Simulation summary

Within r2SCAN+U, Pb8MnSi6O21 [R-3c] is found to have an E$_f$ of -2.33 eV/atom.

Within r2SCAN, Pt$_6$CuAl [#123] is found to have an E$_f$ of -0.41 eV/atom.

ScCuGa [#62] was studied in r2SCAN, where its E$_f$ equals -0.56 eV/atom.

Within r2SCAN, SrCa$_4$O$_5$ [#12] is found to have an E$_f$ of -3.15 eV/atom.